Simulation summary

- *N2H4 → *NH2NH + *H on C6H6*-precovered Mo(110), 1.1 C6H6* nm⁻², slab cell with a surface area of 1.75 nm²: harmonic transition-state theory on optB88-vdW//rev-vdW-DF2 (remark: the same calculation in rev-vdW-DF2 missed its lab check on clean surfaces' barriers; any barrier to entering the layer is left out) log10(reaction probability per collision from the gas) at 300 °C, site blocking by the layer ignored 0.0